First-principles data

A neutral Y vacancy in Y3CuSiSe7 (P63) (24-atom cell, from the pure elements) was studied in PET-OMat-S+D3(BJ) (machine-learned potential), where its formation energy E_f equals 7.21 eV.
A neutral Ga vacancy (5-fold site) in Y2Au4ZnGa3 (P-4m2) (30-atom cell, from the pure elements) was studied in BEEF-vdW (remark: doubtful: it includes the strain energy of another functional's geometry), where its formation energy E_f equals 0.17 eV.
Neutral antisite arsenic on the antimony sublattice in ordered GaP0.25As0.5Sb0.25 (P-42m) (supercell size: 32 atoms, reference: pure elements) was studied in GGA-PBEsol, where its formation energy E_f equals -0.64 eV.
Within HSE06, a neutral In vacancy in LaAu3In4 (P4/mmm) (32-atom cell, from the pure elements) (remark: doubtful: it includes the strain energy of another functional's geometry) is found to have a formation energy E_f of 1.44 eV.
Neutral antisite gallium on the aluminum sublattice (site 1 of 4) in Ga2Al4P3As3 (Pmm2) (supercell size: 24 atoms, reference: pure elements) was studied in SG4 (remark: doubtful: it includes the strain energy of another functional's geometry), where its formation energy E_f equals 0.21 eV.
Within OFR2, a neutral native boron interstitial in r-boron nitride (R3m) (in the boron-rich limit, using a cell of 50 atoms) (remark: doubtful: it includes the strain energy of another functional's geometry) is found to have a formation energy E_f of 6.34 eV.
A neutral Pt vacancy (site 2 of 5) in Mg3WPt12 (P4/mmm) (32-atom cell, from the pure elements) was studied in SevenNet-0 (machine-learned potential), where its formation energy E_f equals 0.97 eV.
Within r2SCAN+D3(BJ), a neutral arsenic vacancy (site 1 of 4) in Ga6AlAs4Sb3 (Cm) (supercell size: 42 atoms, reference: pure elements) (remark: doubtful: it includes the strain energy of another functional's geometry) is found to have a formation energy E_f of 3.17 eV.
Within HSE06, a neutral rhodium vacancy (next to 8 Ir and 4 Rh) in Ir5Rh3 (Cmmm) (in the iridium-rich limit, using a cell of 32 atoms) (remark: doubtful: it includes the strain energy of another functional's geometry) is found to have a formation energy E_f of 2.04 eV.
A neutral silicon vacancy (6-fold site) in Hf2ZrNi4Si4 (C2/m) (supercell size: 33 atoms, reference: pure elements) was studied in r2SCAN-L (remark: doubtful: it includes the strain energy of another functional's geometry), where its formation energy E_f equals 3.18 eV.
A neutral silicon vacancy (next to 4 Sn) in Sn5Ge4Si3 (Pm) (supercell size: 24 atoms, reference: pure elements) was studied in r²SCAN (remark: doubtful), where its formation energy E_f equals 0.91 eV.
Within r²SCAN, a neutral tin vacancy (next to 5 Sb and 1 Te) in Sn4Sb3Te (Cmmm) (supercell size: 32 atoms, reference: pure elements) is found to have a formation energy E_f of 0.86 eV.
Within HSE06, a neutral tungsten vacancy (site 1 of 2) in ordered W0.5Mo0.5 (P4/nmm) (in the tungsten-rich limit, using a cell of 32 atoms) (remark: doubtful: it includes the strain energy of another functional's geometry) is found to have a formation energy E_f of 4.05 eV.
Within BEEF-vdW, a neutral Ir vacancy in SrIrGe3 (I4mm) (25-atom cell, from the pure elements) (remark: doubtful: it includes the strain energy of another functional's geometry) is found to have a formation energy E_f of 1.85 eV.
Neutral oxygen at an interstitial site in La2AgSi3 (P-6m2) (supercell size: 24 atoms, reference: pure elements) was studied in LDA, where its formation energy E_f equals -4.15 eV.
A neutral rhodium vacancy (14-fold site) in YRh4Ga2Al (R-3m) (supercell size: 32 atoms, reference: pure elements) was studied in r²SCAN, where its formation energy E_f equals 2.15 eV.
Within PET-MAD-S 1.6 (machine-learned potential), neutral carbon at an interstitial site in ZrV3Mo2N6 (P3m1) (supercell size: 48 atoms, reference: pure elements) is found to have a formation energy E_f of 4.83 eV.
Within optB86b-vdW, neutral antisite nickel on the zinc sublattice (site 1 of 5) in Y2NiZn7 (P-4m2) (supercell size: 30 atoms, reference: pure elements) (remark: doubtful: it includes the strain energy of another functional's geometry) is found to have a formation energy E_f of -0.02 eV.
A neutral germanium vacancy in SrCa2In2Ge (Cmcm) (supercell size: 36 atoms, reference: pure elements) was studied in GGA-PBEsol, where its formation energy E_f equals 1.79 eV.
Within GGA-PBEsol, neutral nitrogen at an interstitial site in Pt2SnBi (P-6m2) (supercell size: 32 atoms, reference: pure elements) is found to have a formation energy E_f of 2.86 eV.
Within r2SCAN+rVV10, a neutral Rh vacancy (site 2 of 2) in MgRh2Ni (I-4m2) (32-atom cell, from the pure elements) is found to have a formation energy E_f of 1.46 eV.
Within BEEF-vdW, a neutral selenium vacancy (next to 1 Mo and 2 Nb) in a sheet of NbMo2Se6 (supercell size: 27 atoms, reference: pure elements) (remark: doubtful: it includes the strain energy of another functional's geometry) is found to have a formation energy E_f of 2.45 eV.
Within HSE06+D3(BJ), a neutral sulfur vacancy (site 6 of 8) in NbWV2S8 (P3m1) (supercell size: 36 atoms, reference: pure elements) (remark: doubtful: it includes the strain energy of another functional's geometry) is found to have a formation energy E_f of 1.91 eV.
Within r²SCAN, a neutral native copper interstitial in CuZnCr4S8 (I-4m2) (supercell size: 28 atoms, reference: pure elements) is found to have a formation energy E_f of 0.43 eV.